Calculated properties

With PBEsol, we obtain for PtNi [P-3m1] a volume of 13 Å³/atom.
Calculations on WTaGe₄ [Cmmm] with RPBE yield a density of states within about 0.2 eV of the Fermi level of 0.275 states/eV per atom.
Calculations on OsBC [P6₃mc] with PBEsol yield a theoretical band gap of 0.0 eV.
Calculations on SnGa₄O₈ [C2/m] with MACE-MPA-0 (machine-learned potential) yield a shear modulus (Hill average) of 62.22 GPa, a Young's modulus (Hill average) of 162.1 GPa, a Poisson's ratio (Hill average) of 0.302, a longitudinal speed of sound in a polycrystal of 6.273 km/s, a transverse speed of sound in a polycrystal of 3.339 km/s and an elastic Debye temperature of 484.7 K.
With RPBE, we obtain for titanium [Im-3m] a density of states within about 0.2 eV of the Fermi level of 2.175 states/eV per atom and a mean Fermi velocity of 3.111 10⁵ m/s.
With PBE, we obtain for β-tin a density of states within about 0.2 eV of the Fermi level of 0.501 states/eV per atom and a mean Fermi velocity of 12.39 10⁵ m/s.
With PBE, we obtain for Ni₂IrCoSi₄ [Pm] a density of 7.822 g/cm³, a mean distance to the nearest neighbour of 2.315 Å, a lattice constant a of 5.294 Å, a lattice constant b of 3.238 Å, a lattice constant c of 5.954 Å and a β of the conventional cell of 90.08 °.
With rSCAN, we obtain for ordered CsPbCl₁.₅Br₁.₅ [Pmmm] (remark: doubtful: it includes the strain energy of another functional's geometry) an energy of formation of -1.7 eV/atom.
With PBE, we obtain for CrNbN₂ [Pmm2] (+1.2% [001] uniaxial strain) a theoretical band gap of 0.0 eV.
Calculations on Ni₂RuSi₆ [P-3m1] with PBE yield an energy of formation of -0.3 eV/atom.
With SevenNet-0 (machine-learned potential), we obtain for CoPtNi3Al3 [Pm] (+6.75% shear strain between [001] and [010]) an energy relative to the unstrained cell of 12.66 meV/atom and a shear stress of 4.942 GPa.
With PBEsol, we obtain for Ga2PAs [Cmm2] (-3% uniaxial strain along [100]) a lattice constant a of 7.609 Å, a lattice constant b of 15.70 Å, a lattice constant c of 5.615 Å, a density of 4.859 g/cm³, a mean distance to the nearest neighbour of 2.366 Å and a shortest distance from As to its first shell of neighbours of 2.404 Å.